DFT results

| crystal | space group | functional | energy of formation [eV per atom] |
|---|---|---|---|
| BaMn3Se4 | No. 8 | r²SCAN | -1.28 |
| Au2Si3Bi | No. 194 | r²SCAN | 0.28 |
| In3Ge2 | No. 147 | r²SCAN | 0.04 |
| Y4Co19Ir | No. 65 | r²SCAN | -0.12 |